Calculated properties

the aqueous cleavage of the Si-N bond of Si(CH3)(NH2)2-NHSiH3 (a cluster model of SiCN) by HF2⁻ with NH4⁺, 3 further explicit waters, etchant at 1 mol/L, its parts already together, associative path by r2SCAN-D4/SMD//B3LYP-D4 (remark: this method missed its lab check; the change with temperature is unreliable; probably overstates the barrier, as another protonated group would leave first; another path, with a much lower barrier, may be taken instead; ωB97M-V's Si-N barriers are far below those from measured etch rates) -> log10 of the Eyring rate per bond in s⁻¹ (80 °C, 1 mol/L of preassociated etchant) 7.9
Hf at the Σ17 (530)[001] symmetric tilt grain boundary in bcc Mo, one solute atom per 0.87 nm² by r2SCAN meta-GGA (remark: this method missed its lab check) -> segregation energy from a substitutional site in bulk Mo (negative if bound) (most stable site) -0.52 eV